First-principles data

Calculations on the formation of the SiCl(OH2)⁺/Cl⁻ ion pair in electron collisions with free SiCl2(OH2) molecules with B2GP-PLYP-D3(BJ)//ωB97X-D3(BJ) (remark: not checked against measurements) yield a thermochemical onset at 0 K of 7.09 eV.